Simulation summary

Within MACE-MPA-0 (machine-learned potential), a freestanding sheet of CuAlPBr (strained -0.5% along both in-plane axes) is found to have an E_strain of 0.135 meV/atom and a mean in-plane 2D stress (positive = tensile) of -0.144 N/m.

trigonal ordered Cd0.5Zn0.5O [P3m1] (+0.75% (10-10) biaxial strain) was studied in HSEsol (remark: doubtful: it includes the strain energy of another functional's geometry), where its E_strain equals 3.024 meV/atom.